Simulation summary

SiC (4H polytype, (0001) surface, one H bound to each top Si), reaction Si-H* + Mo(PhEt)2 → Si-Mo(PhEt)(PhEt·H)* (Mo(PhEt)2 = bis(ethylbenzene)molybdenum), surface cell area 0.98 nm², p = 10 Pa by transition-state theory on rev-vdW-DF2//r²SCAN+rVV10 (remark: this method missed its lab check on sticking probabilities; a higher saddle may lie on the way; a lower path may exist; a structure isn't fully relaxed; crowded by its periodic images; on the hexagonally stacked one of this polytype's two terraces; other bonds change too; the product can fall back, so it assumes a further step that takes 1 s; with estimated vibrations) => log10 of the site-normalised net rate (s⁻¹) at 150 °C, parallel reactions not considered -41.5, log10 of the site-normalised net rate (s⁻¹) at 250 °C, parallel reactions not considered -36.2, log10 of the site-normalised net rate (s⁻¹) at 350 °C, parallel reactions not considered -32.6, log10 of the site-normalised net rate (s⁻¹) at 450 °C, parallel reactions not considered -30.0
amorphous MoO3 with 4.1 OH per nm² (a model of molybdenum's native oxide), reaction O-H* + Ru(EtCp)2 → O-Ru(EtCp)* + EtCpH (Ru(EtCp)2 = bis(ethylcyclopentadienyl)ruthenium) at a full inhibitor layer of 3-hexyne (bound by hexyne + H* → C6H11*; 2.7 per nm²), 1.46 nm² cell, gas at 10 Pa by transition-state theory on r²SCAN+rVV10 (remark: not checked against measurements; a higher saddle may lie on the way; a lower path may exist; from a constrained structure, not a true saddle; one patch of a glass that a learned potential made; with estimated vibrations) => log10 of the site-normalised net rate (s⁻¹) at 150 °C, parallel reactions not considered -22.2, log10 of the site-normalised net rate (s⁻¹) at 250 °C, parallel reactions not considered -18.2, log10 of the site-normalised net rate (s⁻¹) at 350 °C, parallel reactions not considered -15.4
a-HfO2 (6.7 OH/nm²), reaction O-[C3H9Si]* + HfCpCl3 → O-Hf(C5H5)Cl2* + [C3H9Si]Cl (HfCpCl3 = trichloro(cyclopentadienyl)hafnium) at a full inhibitor layer of (dimethylamino)trimethylsilane (bound by SiMe3(NMe2) + H* → SiC3H9* + C2H7N; 2.5 per nm²), surface cell area 1.19 nm², p = 10 Pa by transition-state theory on optB88-vdW//r²SCAN+rVV10 (remark: not checked against measurements; one patch of a glass that a learned potential made; with estimated vibrations) => log10 of the site-normalised net rate (s⁻¹) at 150 °C, parallel reactions not considered -20.6, log10 of the site-normalised net rate (s⁻¹) at 250 °C, parallel reactions not considered -17.3, log10 of the site-normalised net rate (s⁻¹) at 350 °C, parallel reactions not considered -15.0
amorphous Al2O3 with 7.2 OH per nm², reaction [C8H17O3P]H* + MoO2Cl2 → [C8H17O3P]MoO2Cl* + HCl at a full inhibitor layer of octylphosphonic acid (bound by OctPO3H2 → OctPO3H2*; 4.5 per nm²), 1.11 nm² cell, gas at 10 Pa by transition-state theory on HSE06-D3(BJ)//r²SCAN+rVV10 (remark: not checked against measurements; a chelated product may be lower; from a constrained structure, not a true saddle; one patch of a glass that a learned potential made; the constraint may raise the top; the products lie above the transition state; the reference layer relaxed to a lower form; the slab has a lower form; with estimated vibrations) => log10 of the site-normalised net rate (s⁻¹) at 250 °C, parallel reactions not considered -10.0, log10 of the site-normalised net rate (s⁻¹) at 400 °C, parallel reactions not considered -7.8, log10 of the site-normalised net rate (s⁻¹) at 550 °C, parallel reactions not considered -6.4
amorphous SiO2 with 4.1 OH per nm², reaction O-H* + Ta(NtBu)(NMe2)3 → O-Ta(NtBu)(NMe2)2* + HNMe2 (Ta(NtBu)(NMe2)3 = (tert-butylimido)tris(dimethylamido)tantalum) at a full inhibitor layer of (dimethylamino)trimethylsilane (bound by SiMe3(NMe2) + H* → SiC3H9* + C2H7N; 2.8 per nm²), less one molecule per cell,, 1.45 nm² cell, gas at 10 Pa by transition-state theory on r²SCAN+rVV10 (remark: not checked against measurements; includes a rearrangement of the surface; one patch of a glass that a learned potential made; the slab has a lower form; with estimated vibrations) => log10 of the site-normalised net rate (s⁻¹) at 150 °C, parallel reactions not considered 4.1, log10 of the site-normalised net rate (s⁻¹) at 250 °C, parallel reactions not considered 3.4, log10 of the site-normalised net rate (s⁻¹) at 350 °C, parallel reactions not considered 2.3
clean Cu(100), reaction [C4H9S]* + MoCl5 → Cl* + [C4H9S]MoCl4 at a full inhibitor layer of butanethiol (bound by BuSH → C4H9S* + ½ H2; 5.9 per nm²), less one molecule per cell,, surface cell area 1.01 nm², p = 10 Pa by transition-state theory on optB88-vdW//r²SCAN+rVV10 (remark: not checked against measurements; from a constrained structure, not a true saddle; the adsorbed precursor is ionized, so this holds only at about one per cell; the reference layer relaxed to a lower form; the top may be a constrained point on the way into the layer; with estimated vibrations) => log10 of the site-normalised net rate (s⁻¹) at 250 °C, parallel reactions not considered 3.7, log10 of the site-normalised net rate (s⁻¹) at 400 °C, parallel reactions not considered 4.1, log10 of the site-normalised net rate (s⁻¹) at 550 °C, parallel reactions not considered 4.0
hydroxylated monoclinic ZrO2(-111), with 4.5 bridging OH per nm², carrying the product of O-H* + Ru(EtCp)(dmpd) → O-Ru(EtCp)* + Hdmpd, reaction Ru(EtCp)* + H2 → RuH(EtCp)* + H* (with that H on an atom that held the fragment), 1.33 nm² cell, gas at 10 Pa by transition-state theory on optB88-vdW//r²SCAN+rVV10 (remark: not checked against measurements; a barrierless path may exist; includes a rearrangement of the surface; the adsorbed and transition states count from slightly different forms of the surface; the product can fall back, so it assumes a further step that takes 1 s; the reference surface relaxed to a lower form; the surface rearranged as it relaxed; with estimated vibrations) => log10 of the site-normalised net rate (s⁻¹) at 150 °C, parallel reactions not considered -5.1, log10 of the site-normalised net rate (s⁻¹) at 250 °C, parallel reactions not considered -6.1, log10 of the site-normalised net rate (s⁻¹) at 350 °C, parallel reactions not considered -6.8, log10 of the site-normalised net rate (s⁻¹) at 450 °C, parallel reactions not considered -7.3
TiN(111), with a full layer of O in the places of the next N, and H on one O in three, carrying the product of O-H* + MoCp2H2 → O-MoH(C5H5)2* + H2, reaction MoH(C5H5)2* + H2 → MoH2(C5H5)2* + H* (with that H on an atom that held the fragment), surface cell area 0.93 nm², p = 10 Pa by transition-state theory on rev-vdW-DF2//r²SCAN+rVV10 (remark: not checked against measurements; a by-product's leaving isn't counted; a product has no bond to the surface, and might desorb; a structure isn't fully relaxed; other bonds change too; the precursor's own reaction is doubtful; the reference surface relaxed to a lower form) => log10 of the site-normalised net rate (s⁻¹) at 150 °C, parallel reactions not considered -8.6, log10 of the site-normalised net rate (s⁻¹) at 250 °C, parallel reactions not considered -6.4, log10 of the site-normalised net rate (s⁻¹) at 350 °C, parallel reactions not considered -5.0, log10 of the site-normalised net rate (s⁻¹) at 450 °C, parallel reactions not considered -3.9
clean Mo(110), reaction C2H5O* → C2H5* + O* at a full inhibitor layer of ethanol (bound by EtOH → C2H5O* + ½ H2; 5.9 per nm²), A = 1.54 nm² per cell by transition-state theory on r²SCAN+rVV10 (remark: this method missed its lab check on layers' densities and losses; the loss may only thin the layer; the product can fall back, so it assumes a further step that takes 1 s; the products may lie far above their lowest places; the reference surface relaxed to a lower form; the top and products are at different molecules of the layer; with estimated vibrations) => log10 of the site-normalised net rate (s⁻¹) at 150 °C, parallel reactions not considered 3.8, log10 of the site-normalised net rate (s⁻¹) at 250 °C, parallel reactions not considered 5.6, log10 of the site-normalised net rate (s⁻¹) at 350 °C, parallel reactions not considered 6.8, log10 of the site-normalised net rate (s⁻¹) at 450 °C, parallel reactions not considered 6.4
clean Ru(0001), reaction Ru(tmm)(CO)3 → Ru(tmm)(CO)2* + CO* (Ru(tmm)(CO)3 = tricarbonyl(trimethylenemethane)ruthenium) at a full inhibitor layer of phenol (bound by phenol → C6H5O* + ½ H2; 2.5 per nm²), surface cell area 1.57 nm², p = 10 Pa by transition-state theory on r²SCAN+rVV10 (remark: not checked against measurements; from a constrained structure, not a true saddle; the inhibitors move aside, over an unknown barrier; the product can fall back, so it assumes a further step that takes 1 s; the top may be a constrained point on the way into the layer; with estimated vibrations) => log10 of the site-normalised net rate (s⁻¹) at 150 °C, parallel reactions not considered -13.0, log10 of the site-normalised net rate (s⁻¹) at 250 °C, parallel reactions not considered -10.9, log10 of the site-normalised net rate (s⁻¹) at 350 °C, parallel reactions not considered -10.7
clean W(110), reaction MoO2(acac)2 → MoO(acac)2* + O* (MoO2(acac)2 = bis(acetylacetonato)dioxomolybdenum) at a full inhibitor layer of butanethiol (bound by BuSH → C4H9S* + ½ H2; 6.1 per nm²), surface cell area 1.48 nm², p = 10 Pa by transition-state theory on optB88-vdW//r²SCAN+rVV10 (remark: not checked against measurements; from a constrained structure, not a true saddle; the final products' energy is unknown; with estimated vibrations) => log10 of the site-normalised net rate (s⁻¹) at 150 °C, parallel reactions not considered -64.9, log10 of the site-normalised net rate (s⁻¹) at 250 °C, parallel reactions not considered -53.6, log10 of the site-normalised net rate (s⁻¹) at 350 °C, parallel reactions not considered -45.8
amorphous WO3 with 4.1 × 10¹⁴ OH/cm² (model of W native oxide), reaction O-H* + MoO2Cl2 → O-MoO2Cl* + HCl at a full inhibitor layer of butylphosphonic acid (bound by BuPO3H2 + OH* → PC4H10O3* + H2O; 1.4 per nm²), surface cell area 1.46 nm², p = 10 Pa by transition-state theory on rev-vdW-DF2//r²SCAN+rVV10 (remark: not checked against measurements; an unconfirmed saddle; one patch of a glass that a learned potential made; with estimated vibrations) => log10 of the site-normalised net rate (s⁻¹) at 250 °C, parallel reactions not considered -0.1, log10 of the site-normalised net rate (s⁻¹) at 400 °C, parallel reactions not considered -0.3, log10 of the site-normalised net rate (s⁻¹) at 550 °C, parallel reactions not considered -0.3
Cu2O(100) with 5.6 bridging OH per nm² (a model of copper's native oxide), carrying the product of O-H* + MoOF4 → O-MoOF3* + HF, reaction MoOF3* + H2 → MoHF3(OH)*, 1.43 nm² cell, gas at 10 Pa by transition-state theory on rev-vdW-DF2//r²SCAN+rVV10 (remark: not checked against measurements; the precursor's own reaction is doubtful; the product can fall back, so it assumes a further step that takes 1 s; with estimated vibrations) => log10 of the site-normalised net rate (s⁻¹) at 150 °C, parallel reactions not considered -25.8, log10 of the site-normalised net rate (s⁻¹) at 250 °C, parallel reactions not considered -23.1, log10 of the site-normalised net rate (s⁻¹) at 350 °C, parallel reactions not considered -21.3, log10 of the site-normalised net rate (s⁻¹) at 450 °C, parallel reactions not considered -20.0
hydrogen-passivated Si0.5Ge0.5(100)-(2×1) surface with a single H on every dimer atom, reaction Ge-H* + MoOCl4 → Ge-MoOCl3* + HCl, surface cell area 1.22 nm², p = 10 Pa by transition-state theory on r²SCAN+rVV10 (remark: this method missed its lab check on sticking probabilities; an electron probably moves on adsorption; one random arrangement of the alloy; with estimated vibrations) => log10 of the site-normalised net rate (s⁻¹) at 150 °C, parallel reactions not considered -0.7, log10 of the site-normalised net rate (s⁻¹) at 250 °C, parallel reactions not considered -0.5, log10 of the site-normalised net rate (s⁻¹) at 350 °C, parallel reactions not considered -0.4, log10 of the site-normalised net rate (s⁻¹) at 450 °C, parallel reactions not considered -0.2
hydroxylated hexagonal La2O3(0001) (10.0 OH/nm²), reaction [C4H9S]* + Ru(tmm)(CO)3 → [C4H9S]Ru(tmm)(CO)2* + CO (Ru(tmm)(CO)3 = tricarbonyl(trimethylenemethane)ruthenium) at a full inhibitor layer of butanethiol (bound by BuSH + OH* → C4H9S* + H2O; 5.8 per nm²), less one molecule per cell,, surface cell area 1.20 nm², p = 10 Pa by transition-state theory on rev-vdW-DF2//r²SCAN+rVV10 (remark: not checked against measurements; a higher saddle may lie on the way; a spectator ligand has slipped on or left its metal; an unconfirmed saddle; other bonds change too; the slab has a lower form; the surface has many forms, and lower ones may exist; with estimated vibrations) => log10 of the site-normalised net rate (s⁻¹) at 150 °C, parallel reactions not considered -36.8, log10 of the site-normalised net rate (s⁻¹) at 250 °C, parallel reactions not considered -30.0, log10 of the site-normalised net rate (s⁻¹) at 350 °C, parallel reactions not considered -25.4
β-Si3N4(0001) with 6.0 OH and 6.0 NH per nm², carrying the product of O-H* + Mo(NMe2)4 → O-Mo(NMe2)3* + HNMe2, reaction Mo(NMe2)3* + H2 → MoH(NMe2)2* + HNMe2, surface cell area 1.50 nm², p = 10 Pa by transition-state theory on rev-vdW-DF2//r²SCAN+rVV10 (remark: not checked against measurements; a bond of the adsorbed molecule is much longer than in the gas; the precursor's own reaction is doubtful; the slab has a lower form) => log10 of the site-normalised net rate (s⁻¹) at 150 °C, parallel reactions not considered -11.0, log10 of the site-normalised net rate (s⁻¹) at 250 °C, parallel reactions not considered -8.4, log10 of the site-normalised net rate (s⁻¹) at 350 °C, parallel reactions not considered -6.7, log10 of the site-normalised net rate (s⁻¹) at 450 °C, parallel reactions not considered -5.4
wurtzite CoO(0001) with 5.7 bridging OH per nm² (a model of cobalt's native oxide), reaction [C4H9O3P]* + MoCl5 → Cl* + [C4H9O3P]MoCl4* at a full inhibitor layer of butylphosphonic acid (bound by BuPO3H2 → PC4H10O3* + H*; 2.8 per nm²), less one molecule per cell,, 1.40 nm² cell, gas at 10 Pa by transition-state theory on rev-vdW-DF2//r²SCAN+rVV10 (remark: not checked against measurements; a lower path may exist; an electron may have moved between the precursor and the surface; from a constrained structure, not a true saddle; in the adsorbed product the ligand only bridges to the surface; its electronic state is in doubt; the product can fall back, so it assumes a further step that takes 1 s; the reference layer relaxed to a lower form; the top may be a constrained point on the way into the layer; this method nearly closes the oxide's gap; with estimated vibrations) => log10 of the site-normalised net rate (s⁻¹) at 250 °C, parallel reactions not considered 0.9, log10 of the site-normalised net rate (s⁻¹) at 400 °C, parallel reactions not considered -1.0, log10 of the site-normalised net rate (s⁻¹) at 550 °C, parallel reactions not considered -3.2
a-Ta2O5 (4.7 OH/nm²), reaction O-H* + Ru(EtCp)(NC4H4) → O-Ru(NC4H4)* + EtCpH (Ru(EtCp)(NC4H4) = (ethylcyclopentadienyl)(pyrrolyl)ruthenium), surface cell area 1.27 nm², p = 10 Pa by transition-state theory on r²SCAN+rVV10 (remark: this method missed its lab check on sticking probabilities; one patch of a glass that a learned potential made; the slab has a lower form) => log10 of the site-normalised net rate (s⁻¹) at 250 °C, parallel reactions not considered -10.6, log10 of the site-normalised net rate (s⁻¹) at 350 °C, parallel reactions not considered -6.3, log10 of the site-normalised net rate (s⁻¹) at 450 °C, parallel reactions not considered -4.9
pristine cubic TaN(100), distorted, reaction Ta(NMe2)5 → Ta(NMe2)4* + NMe2* (Ta(NMe2)5 = pentakis(dimethylamido)tantalum) at a full inhibitor layer of aniline (bound by aniline → C6H6N* + ½ H2; 3.9 per nm²), surface cell area 1.54 nm², p = 10 Pa by transition-state theory on r²SCAN+rVV10 (remark: not checked against measurements; a structure isn't fully relaxed; from a constrained structure, not a true saddle; its electronic state is in doubt; the final products' energy is unknown; the ideal slab's distortion is peculiar to this cell; with estimated vibrations) => log10 of the site-normalised net rate (s⁻¹) at 150 °C, parallel reactions not considered -76.2, log10 of the site-normalised net rate (s⁻¹) at 250 °C, parallel reactions not considered -62.7, log10 of the site-normalised net rate (s⁻¹) at 350 °C, parallel reactions not considered -53.5
amorphous InGaZnO4 with 6.9 OH per nm², reaction O-H* + Ru(tmm)(CO)3 → O-Ru(CO)3(tmm·H)* (Ru(tmm)(CO)3 = tricarbonyl(trimethylenemethane)ruthenium) at a full inhibitor layer of aniline (bound by aniline + OH* → C6H6N* + H2O; 4.3 per nm²), less one molecule per cell,, 1.16 nm² cell, gas at 10 Pa by transition-state theory on r²SCAN+rVV10 (remark: not checked against measurements; one patch of a glass that a learned potential made; other bonds change too; the product can fall back, so it assumes a further step that takes 1 s; the slab has a lower form; with estimated vibrations) => log10 of the site-normalised net rate (s⁻¹) at 150 °C, parallel reactions not considered -18.4, log10 of the site-normalised net rate (s⁻¹) at 250 °C, parallel reactions not considered -17.3, log10 of the site-normalised net rate (s⁻¹) at 350 °C, parallel reactions not considered -16.7
clean Co(0001), reaction CoCp2 → C10H9Co* + H* (by C-H scission; CoCp2 = bis(cyclopentadienyl)cobalt) at a full inhibitor layer of acetic acid (bound by AcOH → C2H3O2* + ½ H2; 6.8 per nm²), surface cell area 1.47 nm², p = 10 Pa by transition-state theory on r²SCAN+rVV10 (remark: not checked against measurements; an unconfirmed saddle; assumes that the H is carried off; the inhibitors move aside, over an unknown barrier; with estimated vibrations) => log10 of the site-normalised net rate (s⁻¹) at 150 °C, parallel reactions not considered -28.8, log10 of the site-normalised net rate (s⁻¹) at 250 °C, parallel reactions not considered -23.6, log10 of the site-normalised net rate (s⁻¹) at 350 °C, parallel reactions not considered -20.0